Relaxed structures from a DFT study of CH2CH2NCH2 adsorbed on Al-terminated Ni2Al3(10-11)

They can include metastable forms and reference structures, such as a clean host or a free molecule. Learned potentials proposed many of the starting structures, and made any amorphous part.

A slab (Al60C3H6NNi30), relaxed in rev-vdW-DF2 with the first 50 atoms held:
100
Lattice="11.7163 0 0 -5.5533 10.3166 0 0 0 25" pbc="T T F"
Al 5.361 1.13 6
Al 1.908 3.193 6
Al -1.546 5.256 6
Al 6.716 7.32 6
Al 3.262 9.383 6
Al 2.685 0.572 6.107
Al 8.154 1.882 6.054
Al -0.769 2.635 6.107
Al 4.7 3.946 6.054
Al 7.493 4.698 6.107
Al 1.246 6.009 6.054
Al 4.039 6.762 6.107
Al -2.208 8.072 6.054
Al 0.585 8.825 6.107
Al 6.055 10.136 6.054
Ni 9.837 0.777 7.418
Ni 6.383 2.841 7.418
Ni 2.929 4.904 7.418
Ni -0.524 6.967 7.418
Ni -3.978 9.031 7.418
Ni 7.162 0.221 7.528
Ni 3.708 2.284 7.528
Ni 0.254 4.348 7.528
Ni -3.2 6.411 7.528
Ni 5.063 8.474 7.528
Al 2.598 0.427 8.839
Al -0.856 2.49 8.839
Al 7.407 4.553 8.839
Al 3.953 6.617 8.839
Al 0.499 8.68 8.839
Al 5.391 1.179 8.892
Al 8.184 1.932 8.946
Al 1.937 3.243 8.892
Al 4.73 3.995 8.946
Al -1.517 5.306 8.892
Al 1.276 6.059 8.946
Al 6.746 7.369 8.892
Al -2.178 8.122 8.946
Al 3.292 9.433 8.892
Al 6.085 10.185 8.946
Ni 7.074 0.074 10.257
Ni 3.62 2.138 10.257
Ni 0.166 4.201 10.257
Ni -3.287 6.264 10.257
Ni 4.975 8.328 10.257
Ni 0.945 1.582 10.366
Ni 9.207 3.645 10.366
Ni 5.753 5.708 10.366
Ni 2.299 7.771 10.366
Ni -1.155 9.835 10.366
Al 6.015 10.064 11.649
Al 2.603 0.45 11.698
Al 8.088 1.797 11.661
Al -0.836 2.511 11.718
Al 1.974 3.314 11.712
Al 4.648 3.852 11.701
Al 7.415 4.589 11.744
Al 1.193 5.928 11.652
Al 3.968 6.618 11.697
Al -2.286 7.955 11.7
Al 0.518 8.68 11.683
Al 5.398 1.226 11.768
Al -1.477 5.344 11.755
Al 6.749 7.428 11.759
Al 3.324 9.48 11.763
Ni -1.241 9.664 13.062
Ni 9.091 3.491 13.153
Ni 5.658 5.513 13.247
Ni 2.23 7.593 13.163
Ni 9.903 0.867 13.292
Ni 0.831 1.398 13.26
Ni 6.386 2.893 13.286
Ni 2.987 5.016 13.288
Ni -0.531 7.081 13.287
Ni -3.872 9.111 13.279
Al 2.761 0.664 14.437
Al 1.785 3.28 14.356
Al -1.723 5.386 14.432
Al 1.05 5.802 14.42
Al 4.173 6.914 14.433
Al 6.966 7.203 14.416
Al 0.643 8.819 14.415
Al 5.891 9.748 14.394
Al 5.463 0.987 14.456
Al 8.043 1.708 14.468
Al -0.781 2.778 14.466
Al 3.218 9.407 14.463
Al 4.554 3.759 14.62
Al 7.466 4.604 14.567
Al -2.146 8.222 14.815
N 4.063 1.161 15.835
C 4.19 2.582 16.296
C -2.113 9.101 16.68
H 3.304 2.879 16.892
H -3.183 9.185 16.95
C 4.129 0.142 16.953
H 5.07 2.654 16.968
H -0.359 10.298 17.205
H -1.691 8.373 17.396
H 3.665 0.624 17.833

A slab (Al60C3H6NNi30), relaxed in rev-vdW-DF2 with the first 50 atoms held:
100
Lattice="11.7163 0 0 -5.5533 10.3166 0 0 0 25" pbc="T T F"
Al 5.361 1.13 6
Al 1.908 3.193 6
Al -1.546 5.256 6
Al 6.716 7.32 6
Al 3.262 9.383 6
Al 2.685 0.572 6.107
Al 8.154 1.882 6.054
Al -0.769 2.635 6.107
Al 4.7 3.946 6.054
Al 7.493 4.698 6.107
Al 1.246 6.009 6.054
Al 4.039 6.762 6.107
Al -2.208 8.072 6.054
Al 0.585 8.825 6.107
Al 6.055 10.136 6.054
Ni 9.837 0.777 7.418
Ni 6.383 2.841 7.418
Ni 2.929 4.904 7.418
Ni -0.524 6.967 7.418
Ni -3.978 9.031 7.418
Ni 7.162 0.221 7.528
Ni 3.708 2.284 7.528
Ni 0.254 4.348 7.528
Ni -3.2 6.411 7.528
Ni 5.063 8.474 7.528
Al 2.598 0.427 8.839
Al -0.856 2.49 8.839
Al 7.407 4.553 8.839
Al 3.953 6.617 8.839
Al 0.499 8.68 8.839
Al 5.391 1.179 8.892
Al 8.184 1.932 8.946
Al 1.937 3.243 8.892
Al 4.73 3.995 8.946
Al -1.517 5.306 8.892
Al 1.276 6.059 8.946
Al 6.746 7.369 8.892
Al -2.178 8.122 8.946
Al 3.292 9.433 8.892
Al 6.085 10.185 8.946
Ni 7.074 0.074 10.257
Ni 3.62 2.138 10.257
Ni 0.166 4.201 10.257
Ni -3.287 6.264 10.257
Ni 4.975 8.328 10.257
Ni 0.945 1.582 10.366
Ni 9.207 3.645 10.366
Ni 5.753 5.708 10.366
Ni 2.299 7.771 10.366
Ni -1.155 9.835 10.366
Al 6.01 10.063 11.649
Al 2.595 0.437 11.683
Al 8.084 1.799 11.663
Al -0.837 2.514 11.719
Al 1.978 3.312 11.71
Al 4.651 3.851 11.7
Al 7.414 4.589 11.747
Al 1.193 5.924 11.652
Al 3.968 6.616 11.697
Al -2.289 7.954 11.701
Al 0.511 8.668 11.664
Al 5.394 1.224 11.783
Al -1.476 5.343 11.753
Al 6.748 7.427 11.765
Al 3.32 9.481 11.764
Ni -1.234 9.664 13.057
Ni 9.088 3.493 13.155
Ni 2.235 7.594 13.16
Ni 9.901 0.867 13.291
Ni 0.826 1.404 13.25
Ni 6.381 2.889 13.3
Ni 2.983 5.017 13.287
Ni 5.657 5.511 13.25
Ni -0.53 7.083 13.274
Ni -3.873 9.11 13.295
Al 1.764 3.291 14.35
Al 2.769 0.679 14.383
Al -1.719 5.389 14.428
Al 1.049 5.814 14.42
Al 4.17 6.908 14.438
Al 6.959 7.204 14.429
Al 0.65 8.83 14.379
Al 5.893 9.759 14.397
Al 5.472 0.978 14.502
Al 8.045 1.708 14.473
Al -0.791 2.773 14.472
Al 3.228 9.404 14.466
Al 4.544 3.755 14.611
Al 7.467 4.607 14.571
Al -2.153 8.22 14.809
N 4.029 1.16 15.828
C 4.102 2.588 16.276
C -1.664 9.001 16.651
H 3.171 2.88 16.804
H -0.621 8.655 16.81
C 3.819 0.198 16.971
H 4.924 2.675 17.017
H 2.829 0.436 17.403
H -2.253 8.479 17.426
H 4.564 0.459 17.746

A slab (Al60C3H6NNi30), relaxed in rev-vdW-DF2 with the first 50 atoms held:
100
Lattice="11.7163 0 0 -5.5533 10.3166 0 0 0 25" pbc="T T F"
Al 5.361 1.13 6
Al 1.908 3.193 6
Al -1.546 5.256 6
Al 6.716 7.32 6
Al 3.262 9.383 6
Al 2.685 0.572 6.107
Al 8.154 1.882 6.054
Al -0.769 2.635 6.107
Al 4.7 3.946 6.054
Al 7.493 4.698 6.107
Al 1.246 6.009 6.054
Al 4.039 6.762 6.107
Al -2.208 8.072 6.054
Al 0.585 8.825 6.107
Al 6.055 10.136 6.054
Ni 9.837 0.777 7.418
Ni 6.383 2.841 7.418
Ni 2.929 4.904 7.418
Ni -0.524 6.967 7.418
Ni -3.978 9.031 7.418
Ni 7.162 0.221 7.528
Ni 3.708 2.284 7.528
Ni 0.254 4.348 7.528
Ni -3.2 6.411 7.528
Ni 5.063 8.474 7.528
Al 2.598 0.427 8.839
Al -0.856 2.49 8.839
Al 7.407 4.553 8.839
Al 3.953 6.617 8.839
Al 0.499 8.68 8.839
Al 5.391 1.179 8.892
Al 8.184 1.932 8.946
Al 1.937 3.243 8.892
Al 4.73 3.995 8.946
Al -1.517 5.306 8.892
Al 1.276 6.059 8.946
Al 6.746 7.369 8.892
Al -2.178 8.122 8.946
Al 3.292 9.433 8.892
Al 6.085 10.185 8.946
Ni 7.074 0.074 10.257
Ni 3.62 2.138 10.257
Ni 0.166 4.201 10.257
Ni -3.287 6.264 10.257
Ni 4.975 8.328 10.257
Ni 0.945 1.582 10.366
Ni 9.207 3.645 10.366
Ni 5.753 5.708 10.366
Ni 2.299 7.771 10.366
Ni -1.155 9.835 10.366
Al -2.257 8.011 11.643
Al 5.997 10.042 11.611
Al 2.615 0.453 11.715
Al 5.439 1.241 11.72
Al 8.11 1.802 11.657
Al 1.997 3.277 11.735
Al 4.656 3.856 11.698
Al 7.424 4.559 11.724
Al -1.506 5.378 11.735
Al 1.199 5.91 11.665
Al 3.974 6.628 11.708
Al 0.502 8.725 11.72
Al 3.311 9.473 11.748
Al -0.834 2.563 11.763
Al 6.77 7.4 11.79
Ni 0.792 1.397 13.084
Ni 2.202 7.613 13.14
Ni 9.866 0.837 13.227
Ni 3.001 4.98 13.249
Ni -0.457 7.053 13.242
Ni 6.417 2.945 13.299
Ni 9.138 3.429 13.269
Ni 5.66 5.512 13.251
Ni -3.907 9.111 13.29
Ni -1.315 9.659 13.291
Al 5.431 1.075 14.374
Al 8.006 1.64 14.443
Al 1.651 3.32 14.352
Al -1.315 5.104 14.382
Al -2.396 7.654 14.391
Al 3.22 9.378 14.44
Al 5.888 9.854 14.359
Al 2.644 0.758 14.457
Al 7.629 4.811 14.464
Al 1.207 5.895 14.504
Al 4.053 6.822 14.467
Al 6.683 7.311 14.502
Al 0.614 8.851 14.479
Al 4.554 3.754 14.625
Al -0.796 2.402 14.731
N 2.413 2.233 15.791
C 3.625 2.951 16.303
C -0.038 2.358 16.651
C 1.392 1.806 16.838
H 1.351 0.699 16.862
H 4.262 2.278 16.909
H -0.088 3.388 17.042
H 3.293 3.778 16.963
H -0.715 1.757 17.286
H 1.805 2.111 17.814

A slab (Al60C3H6NNi30), relaxed in rev-vdW-DF2 with the first 50 atoms held:
100
Lattice="11.7163 0 0 -5.5533 10.3166 0 0 0 25" pbc="T T F"
Al 5.361 1.13 6
Al 1.908 3.193 6
Al -1.546 5.256 6
Al 6.716 7.32 6
Al 3.262 9.383 6
Al 2.685 0.572 6.107
Al 8.154 1.882 6.054
Al -0.769 2.635 6.107
Al 4.7 3.946 6.054
Al 7.493 4.698 6.107
Al 1.246 6.009 6.054
Al 4.039 6.762 6.107
Al -2.208 8.072 6.054
Al 0.585 8.825 6.107
Al 6.055 10.136 6.054
Ni 9.837 0.777 7.418
Ni 6.383 2.841 7.418
Ni 2.929 4.904 7.418
Ni -0.524 6.967 7.418
Ni -3.978 9.031 7.418
Ni 7.162 0.221 7.528
Ni 3.708 2.284 7.528
Ni 0.254 4.348 7.528
Ni -3.2 6.411 7.528
Ni 5.063 8.474 7.528
Al 2.598 0.427 8.839
Al -0.856 2.49 8.839
Al 7.407 4.553 8.839
Al 3.953 6.617 8.839
Al 0.499 8.68 8.839
Al 5.391 1.179 8.892
Al 8.184 1.932 8.946
Al 1.937 3.243 8.892
Al 4.73 3.995 8.946
Al -1.517 5.306 8.892
Al 1.276 6.059 8.946
Al 6.746 7.369 8.892
Al -2.178 8.122 8.946
Al 3.292 9.433 8.892
Al 6.085 10.185 8.946
Ni 7.074 0.074 10.257
Ni 3.62 2.138 10.257
Ni 0.166 4.201 10.257
Ni -3.287 6.264 10.257
Ni 4.975 8.328 10.257
Ni 0.945 1.582 10.366
Ni 9.207 3.645 10.366
Ni 5.753 5.708 10.366
Ni 2.299 7.771 10.366
Ni -1.155 9.835 10.366
Al 8.109 1.793 11.646
Al 4.648 3.865 11.626
Al 1.212 5.923 11.636
Al 2.595 0.425 11.697
Al -0.847 2.499 11.692
Al 7.42 4.597 11.72
Al -1.482 5.349 11.749
Al 6.792 7.434 11.705
Al -2.259 7.988 11.651
Al 0.527 8.714 11.725
Al 5.976 10.035 11.723
Al 5.411 1.225 11.757
Al 1.959 3.267 11.769
Al 3.989 6.67 11.765
Al 3.319 9.479 11.786
Ni 9.102 3.505 13.14
Ni 0.838 1.398 13.175
Ni 6.451 2.904 13.249
Ni 5.622 5.507 13.214
Ni -0.491 7.054 13.241
Ni 2.217 7.586 13.219
Ni -1.242 9.659 13.179
Ni 9.921 0.866 13.261
Ni 2.958 4.943 13.251
Ni -3.982 9.148 13.318
Al 6.776 7.263 14.343
Al 2.785 0.689 14.427
Al 8.097 1.708 14.437
Al -0.76 2.722 14.431
Al 4.514 3.574 14.383
Al -1.639 5.293 14.441
Al 1.054 5.733 14.402
Al -2.346 7.891 14.441
Al 5.479 1.042 14.456
Al 1.855 3.169 14.473
Al 7.487 4.701 14.505
Al 0.594 8.791 14.517
Al 3.198 9.435 14.501
Al 3.982 6.601 14.598
Al 5.999 10.055 14.849
N 4.362 9.011 15.929
C 4.304 7.586 16.325
C -0.094 0.195 16.812
H 5.223 7.279 16.863
H 9.473 0.481 17.022
H 3.457 7.421 17.023
C 4.655 9.973 17.049
H 0.042 1.236 17.142
H -4.89 9.895 17.326
H 4.51 9.44 18.004

A slab (Al60C3H6NNi30), relaxed in rev-vdW-DF2 with the first 50 atoms held:
100
Lattice="11.7163 0 0 -5.5533 10.3166 0 0 0 25" pbc="T T F"
Al 5.361 1.13 6
Al 1.908 3.193 6
Al -1.546 5.256 6
Al 6.716 7.32 6
Al 3.262 9.383 6
Al 2.685 0.572 6.107
Al 8.154 1.882 6.054
Al -0.769 2.635 6.107
Al 4.7 3.946 6.054
Al 7.493 4.698 6.107
Al 1.246 6.009 6.054
Al 4.039 6.762 6.107
Al -2.208 8.072 6.054
Al 0.585 8.825 6.107
Al 6.055 10.136 6.054
Ni 9.837 0.777 7.418
Ni 6.383 2.841 7.418
Ni 2.929 4.904 7.418
Ni -0.524 6.967 7.418
Ni -3.978 9.031 7.418
Ni 7.162 0.221 7.528
Ni 3.708 2.284 7.528
Ni 0.254 4.348 7.528
Ni -3.2 6.411 7.528
Ni 5.063 8.474 7.528
Al 2.598 0.427 8.839
Al -0.856 2.49 8.839
Al 7.407 4.553 8.839
Al 3.953 6.617 8.839
Al 0.499 8.68 8.839
Al 5.391 1.179 8.892
Al 8.184 1.932 8.946
Al 1.937 3.243 8.892
Al 4.73 3.995 8.946
Al -1.517 5.306 8.892
Al 1.276 6.059 8.946
Al 6.746 7.369 8.892
Al -2.178 8.122 8.946
Al 3.292 9.433 8.892
Al 6.085 10.185 8.946
Ni 7.074 0.074 10.257
Ni 3.62 2.138 10.257
Ni 0.166 4.201 10.257
Ni -3.287 6.264 10.257
Ni 4.975 8.328 10.257
Ni 0.945 1.582 10.366
Ni 9.207 3.645 10.366
Ni 5.753 5.708 10.366
Ni 2.299 7.771 10.366
Ni -1.155 9.835 10.366
Al 4.685 3.863 11.638
Al 1.212 5.923 11.646
Al -2.271 8.001 11.646
Al 5.99 10.078 11.638
Al 2.6 0.46 11.713
Al 5.41 1.227 11.747
Al 8.097 1.784 11.685
Al 1.992 3.285 11.746
Al -1.477 5.375 11.699
Al 3.978 6.63 11.71
Al 0.522 8.719 11.716
Al -0.816 2.553 11.788
Al 7.448 4.618 11.787
Al 6.753 7.429 11.761
Al 3.323 9.468 11.757
Ni 0.799 1.4 13.248
Ni 6.445 2.898 13.23
Ni 9.111 3.463 13.156
Ni -0.468 7.071 13.224
Ni 2.189 7.578 13.204
Ni -1.275 9.657 13.192
Ni 9.853 0.861 13.262
Ni 2.993 4.999 13.25
Ni 5.666 5.499 13.26
Ni -3.928 9.125 13.257
Al -1.571 5.243 14.329
Al 2.727 0.68 14.45
Al 5.397 1.093 14.425
Al 1.831 3.218 14.422
Al 4.516 3.617 14.384
Al 1.069 5.742 14.426
Al 4.118 6.874 14.44
Al 6.791 7.247 14.446
Al -2.342 7.822 14.437
Al 3.18 9.413 14.434
Al 5.843 9.799 14.381
Al 0.597 8.862 14.487
Al 8.047 1.748 14.646
Al -0.856 2.552 14.747
Al 7.488 4.583 14.728
N 8.239 2.419 16.353
C 7.693 3.746 16.589
C -1.01 2.56 16.763
H 9.395 0.876 17.148
H -0.912 3.608 17.1
H 6.698 3.709 17.082
H -0.177 2.011 17.241
C 9.345 1.981 17.201
H 8.355 4.346 17.24
H 9.121 2.233 18.256
